Calculated properties

MgZn₄O₅ (I4/mmm), (110) face, 4.3 Å thick film
functional: rigid-ion Morse (force field)
γ_surf: 1.0 J m-2

Pb₂SSe (P4/nmm), (100) face, 6.4 Å thick film
functional: DFT (PBEsol)
γ_surf: 0.5 J m-2

Ni₃Te₂ (P2₁/m), (010) face, 5.6 Å thick film
functional: DFT (PBEsol)
γ_surf: 1.0 J m-2

rock-salt HfC (Fm-3m), (110) surface, 8.1 Å film
functional: LDA (VWN)
remark: doubtful: it includes the strain energy of another functional's geometry
γ_surf: 4.1 J m-2
measured: HfC (phase not stated): mean surface energy 1.825 J/m² (1773 K, multiphase equilibrium)

PtPdZn₂ (Cmcm), (110) face, 10.4 Å thick film
functional: PET-OMAD-S (machine-learned potential)
γ_surf: 1.7 J m-2

Pb₂STe (R-3m), (11-20) face, 8.7 Å thick film
functional: DFT-LDA
remark: doubtful: it includes the strain energy of another functional's geometry
γ_surf: 0.4 J m-2

B20 RuGe (P213), (001) surface, 4.9 Å film
functional: DFT (PBE)
γ_surf: 1.3 J m-2

K2HgO2 (I4/mmm), (100) surface, 7.8 Å film
functional: DFT (PBEsol)
γ_surf: 0.4 J m-2

K₂PtC₂ (P-3m1), (11-20) face, 5.1 Å thick film
functional: PET-OMat-S (machine-learned potential)
γ_surf: 0.3 J m-2

MnP-type RuP, (100) face, 11.0 Å thick film
functional: DFT-LDA
remark: doubtful: it includes the strain energy of another functional's geometry
γ_surf: 2.6 J m-2

Li₂VMoO₄ (C2/m), (010) face, 4.1 Å thick film
functional: DFT (PBEsol)
γ_surf: 1.6 J m-2

B2 HfCo (Pm-3m), (110) surface, 4.5 Å film
functional: DFT (PBE)
γ_surf: 1.6 J m-2

Hf₂ZrWC₄ (C2/m), (010) face, 6.4 Å thick film
functional: PET-MAD-S 1.6 (machine-learned potential)
γ_surf: 3.2 J m-2

BeCd2SSe2 (Imm2), (010) surface, 12.3 Å film
functional: DFT (PBEsol)
remark: doubtful: it includes the strain energy of another functional's geometry
γ_surf: 0.4 J m-2

Ag₂PdO₂ (Immm), (010) face, 4.6 Å thick film
functional: DFT (r2SCAN)
γ_surf: 0.9 J m-2

corundum-type Rh₂O₃, (0001) face, 6.9 Å thick film
functional: DFT (PBE)
remark: doubtful: it includes the strain energy of another functional's geometry
γ_surf: 1.2 J m-2

Ga₂PAs (Pmn2₁), (100) face, 5.9 Å thick film
functional: DFT (r2SCAN)
remark: doubtful: it includes the strain energy of another functional's geometry
γ_surf: 0.8 J m-2

monoclinic NaOH, (010) face, 10.1 Å thick film
functional: DFT (PBEsol)
γ_surf: 0.4 J m-2

ThPd (Pnma), (001) surface, 11.6 Å film
functional: DFT (PBEsol)
γ_surf: 1.6 J m-2

CaLa₅ (C2/m), (010) face, 7.5 Å thick film
functional: BLYP
remark: doubtful: it includes the strain energy of another functional's geometry
γ_surf: 0.6 J m-2

Al₃P₂As (P3m1), (11-20) face, 9.8 Å thick film
functional: MACE-MPA-0 (machine-learned potential)
γ_surf: 0.8 J m-2

cinnabar-type HgTe, (10-10) face, 13.0 Å thick film
functional: DFT (PBEsol)
γ_surf: 0.3 J m-2

CsSrBr₃ (Pnma), (001) face, 8.1 Å thick film
functional: PET-OMat-S (machine-learned potential)
γ_surf: 0.2 J m-2

Ge₄Si₃C (Cm), (010) face, 5.6 Å thick film
functional: DFT (PBEsol)
remark: doubtful: the cells may differ in a second way, such as a distortion that only some of them made, so their differences needn't come from the stated change
γ_surf: 0.9 J m-2

TiV₃O₈ (Immm), (010) face, 9.7 Å thick film
functional: DFT (PBEsol)
remark: doubtful: it includes the strain energy of another functional's geometry
γ_surf: 0.7 J m-2

hcp Y (P6₃/mmc), (10-11) face, 13.6 Å thick film
functional: vdW-DF-C09
γ_surf: 1.3 J m-2

hexagonal GeO₂, (0001) face, 9.5 Å thick film
functional: DFT (PBEsol)
γ_surf: 0.7 J m-2

In₅PAsSb₃ (R3m), (11-20) face, 6.7 Å thick film
functional: DFT (PBEsol)
γ_surf: 0.5 J m-2

ZnSiCS (R3m), (11-20) face, 9.9 Å thick film
functional: DFT (PBEsol)
γ_surf: 0.9 J m-2

AgCu3O2 (R-3m), (0001) surface, 12.3 Å film
functional: DFT (PBE)
γ_surf: 0.2 J m-2

WMoN2 (P3m1), (11-20) surface, 5.9 Å film
functional: DFT (PBEsol)
remark: doubtful: it includes the strain energy of another functional's geometry
γ_surf: 1.6 J m-2

Zr₂SiGe (Pmn2₁), (100) face, 7.6 Å thick film
functional: r2SCAN+D3(BJ)
γ_surf: 2.0 J m-2